DFT results

At the HSE06 level, Mo2C (dimolybdenum carbide) (P-31m) shows a cell volume per atom of 12.2 A^3/atom. According to PET-OMAD-S (machine-learned potential), SiSn (Pmma) has a cell volume per atom of 26.6 A^3/atom. According to PBEsol, YInGaAlN4 (Pm) has a cell volume per atom of 13.4 A^3/atom. According to PET-OMat-S (machine-learned potential), intermetallic RuIn3 (P42/mnm) ((110) plane strained biaxially by +1.2%) has a cell volume per atom of 23.5 A^3/atom. According to r2SCAN, rubidium gold copper selenide (Rb2AuCuSe2) (C2/m) has a cell volume per atom of 34.3 A^3/atom. According to vdW-DF3-opt2, tin lead silicide (Sn2PbSi5) (Cm) has a cell volume per atom of 25.9 A^3/atom. At the HISS level, BaSrSnS4 (Ama2) shows a cell volume per atom of 28.8 A^3/atom. According to r2SCAN, intermetallic Ti5Nb (P-62m) has a cell volume per atom of 17.5 A^3/atom.